DFT results

Calculations on Au2H2SeS (Cm) with HSE06+D3(BJ) (remark: doubtful: the cell and its end members may not have kept one structure) yield an energy of mixing from AuHS and AuHSe in the Aem2 structure of 1.210 meV/atom.